Computed values

monoclinic Cl2S2Zn3 in #8 / HSE / theoretical E_g (direct) 3.62 eV
trigonal AlAsSeSi in #164 / HSE06+D3 / theoretical E_g (direct) 2.32 eV / crystallographic density D_x 3.84 g/cm3 / signed distance to the hull of all other phases (positive above) 100 meV/atom
monoclinic CaBi2S4 (calcium bismuth sulfide) in #12 / r2SCAN+rVV10 / theoretical E_g (direct) 2.02 eV
orthorhombic LiSrCuSe2 (lithium strontium copper selenide) in #62 / HSE / theoretical E_g (direct) 2.36 eV